{"formula": "W₂SnS₄Se₂", "case": "substitutional chlorine on the selenium site (Cl(Se)) (next to 1 Sn and 2 W) in a sheet, 25% Cl", "xc": "r2SCAN", "remark": "doubtful", "vacuum work function [eV]": 5.18}
{"formula": "LaYInGa (110) surface", "sg": "P4mm", "case": "10.4 Å film", "xc": "optPBE-vdW", "vacuum work function [eV]": 3.40}
{"formula": "WPt2", "sg": "Immm", "case": "(010) surface, 5.9 Å film", "xc": "r2SCAN", "vacuum work function [eV]": 5.02}
{"formula": "Ni₆AuZn₅ (001) surface", "sg": "P2/m", "case": "6.2 Å film", "xc": "HSE06", "remark": "doubtful: the cell's symmetry or starting geometry may have kept it from a lower structure", "vacuum work function [eV]": 4.71}